DFT results

crystal; symmetry; case; theory; remark; result
Be(BH4)2 (solid); -; crystallizing as chains in I41cd, with Z = 8 for the primitive cell; r2SCAN-D4//rev-vdW-DF2; "the same calculation in rev-vdW-DF2 missed its lab check on differences between like compounds; melting and decomposition are ignored"; "log10 vapour pressure (Pa) at -25 °C 0.4; log10 vapour pressure (Pa) at 25 °C 2.9; log10 vapour pressure (Pa) at 75 °C 4.6; sublimation temperature T_sub at a vapour pressure of 1 mmHg 281 K"
surface decomposition of Co(CH2CCH2)* to Co* + CH2CCH2* over Co(0001); -; -; harmonic transition-state theory on rev-vdW-DF2; "this method missed its lab check on barriers; the program warned about an electronic state"; "log10 of the forward rate coefficient in s⁻¹ at 200 °C 8.1; log10 of the forward rate coefficient in s⁻¹ at 300 °C 9.0; log10 of the forward rate coefficient in s⁻¹ at 400 °C 9.6; log10(k_rev/s⁻¹) at 300 °C, per site at unit coverages 10.7"
3-atom Mn cluster on TiN(111) capped by 1 ML NH occupying the N sites of the following layer; -; prior to any reaction with the substrate; RPBE; "the same calculation in r2SCAN+rVV10 missed its lab check; rests on an intact structure that is metastable against reacting with the surface; its magnetic state differs between methods; an idealized termination"; energy of the heaped or upright form less the flat-lying form -0.03 eV
SiCl3OC(CH3)(CHC(CH3)(O)) on the Co/Si-terminated CoSi(100) surface; -; -; detailed balance with unit sticking on rev-vdW-DF2; "this method missed its lab check on binding energies; a lower, chelated state may have been missed"; "log10(kd/s⁻¹) for desorption at 200 °C -3.1; log10(kd/s⁻¹) for desorption at 300 °C 0.9; log10(kd/s⁻¹) for desorption at 400 °C 3.6"
non-crystalline In-Zn oxide of metal composition In:Zn = 1:5; -; O atom (bonded to 4 Zn at 1.91 to 2.13 Å), quenched sample no. 2, free of defects; HSE06 on r2SCAN geometries; "such values missed their lab check; a learned potential made the glass"; electric quadrupole coupling constant C_Q of the O-17 nucleus 2.95 MHz
Hg1 Pd5 Se1; P4/mmm, #123; r2SCAN-relaxed structure; r2SCAN + spin-orbit coupling; -; "G/A (ballistic) across (001) 0.267 ×10¹⁵ S/m²; G/A (ballistic) across (100) 0.270 ×10¹⁵ S/m²; G/A (ballistic) across (110) 0.278 ×10¹⁵ S/m²; G/A (ballistic) across (101) 0.283 ×10¹⁵ S/m²; G/A (ballistic) across (111) 0.278 ×10¹⁵ S/m²"
monoclinic Ga2O3; -; Al-on-Ga substitution adjacent to a native O interstitial, charge 0, on the Ga site with 6 O at 1.94 to 2.07 Å and the O site with 3 Ga at 1.84 to 1.94 Å, atom: O with 1 O at 1.46 Å and 1 Ga at 1.92 Å, part of the defect; r2SCAN; -; QTAIM atomic charge of O in the ground state -0.68 e
Nb on W's site beside N on Se's site in free-standing monolayer 2H-WSe2; -; -; HSE06; such sites, shapes and spins missed their lab check; "total magnetic moment (spin only) in charge state 0 0.0 μ_B; nearest-neighbor Nb–N distance in charge state 0 2.00 Å; Bader charge of the Nb atom in charge state 0 1.67 e; nearest-neighbor N–W distance in charge state 0 1.98 Å; Bader charge of the N atom in charge state 0 -1.31 e; total magnetic moment (spin only) in charge state -1 1 μ_B"
β-Si3N4; P63/m; O on N's site, charge -2, spin 1/2, on the N site with 3 Si at a mean 1.74 Å, about C1 symmetry, nucleus: Si with 1 O at 1.65 Å and 3 N at 1.75 to 1.82 Å, with the most spin; r2SCAN on HSE06 geometries; "this charge is never the stable one; the isotropic part lacks core polarization"; "isotropic part of the ²⁹Si hyperfine tensor -282 MHz; axial spin-dipolar term b of the ²⁹Si A-tensor (A∥ = a_iso + 2b) -26.1 MHz"
vapor-phase elimination of atomic H from SiH3(NiPr2) to give SiH2(NiPr2); -; -; PBE0-D3(BJ)//ωB97X-D3(BJ); not checked against measurements; 0 K bond dissociation energy 3.55 eV
monoclinic HfO2; P21/c; Au on Hf's site, net spin 1 μB at charge -4 and 0 μB at charge -5; HISS; "it has rearranged away from the named sites; one charge is never the lowest (negative U); an unsure charge correction"; "mass-weighted structural difference ΔQ = (Σ mi ΔR_i²)^½ between charge states -4 and -5 5.14 amu^½ Å; largest shift in atomic position between the relaxed -4 and -5 charge states 0.31 Å"
bare Cu2O(111); -; ligand transfer O* + SF4 → O-SF3* + F*, which hands F to a top Cu atom (originally bonded to 1 O), 1.24 nm² cell; HSE06-D3(BJ)//r2SCAN+rVV10; "not checked against measurements; its electronic state is in doubt; other bonds change too"; reaction energy from the separated reactants to the product -1.80 eV
oxygen vacancy (V_O) in amorphous indium gallium zinc oxide with In:Ga:Zn = 5:1:3; -; EF − E_CBM = 0, Δμ = 0 with respect to ½O2; HISS; "a learned potential made the glass; not checked against measurements"; standard deviation of the site-dependent formation energy for the charge state q = +2 0.59 eV
single Sb atom on suspended single-layer 1T-ZrS2 with one V_S in the top face; -; -; HSE06+rVV10 on r2SCAN+rVV10 geometries; "not checked against measurements; may not be converged"; "permeation barrier through the sheet from the upper side, relative to the adsorption site where the atom lands 3.73 eV; through-sheet diffusion barrier from below, starting at the landing site 1.36 eV"
electron-induced ionization and fragmentation of an isolated La(SiH3)3 molecule into a rearranged La(SiH3)2⁺ ion and a neutral SiH3 fragment (2 outgoing electrons); -; -; ωB97M-V//ωB97X-D3(BJ); not checked against measurements; thermodynamic threshold energy at 0 K 7.52 eV
bare Pt(111); -; reaction RuCp2 → Ru(C5H5)* + C5H5* (RuCp2 = bis(cyclopentadienyl)ruthenium), 1.07 nm² cell; optB88-vdW//r2SCAN+rVV10; "r2SCAN+rVV10 missed its lab check on barriers; a higher saddle may lie on the way; its electronic state is in doubt"; apparent barrier (transition state vs. separated reactants) -1.64 eV